First-principles data

transition-state theory on rev-vdW-DF2//r2SCAN+rVV10 (no better than guessing on published processes) run on clean TiN(100) vs. amorphous Si3N4 (4.3 NH2/nm², 4.3 NH/nm²), initial uptake of SiH3(NSi2H6) with no inhibitor, 10 Pa precursor partial pressure (remark: this method missed its lab check on sticking probabilities; first steps on ideal surfaces, not a film's selectivity; one patch of a glass that a learned potential made; the limits are for a further step that takes 1 s or no time; the slab has a lower form; this approach missed its lab check on selectivity; uptake on Si3N4 may be too low; uptake on TiN(100) may be too high) finished: lower limit of lg(r_TiN(100)/r_Si3N4) at 250 °C = 7.0, lower limit of lg(r_TiN(100)/r_Si3N4) at 350 °C = 5.6, upper-bound log10 uptake-rate ratio TiN(100)/Si3N4 at 250 °C = 9.0, upper-bound log10 uptake-rate ratio TiN(100)/Si3N4 at 350 °C = 8.4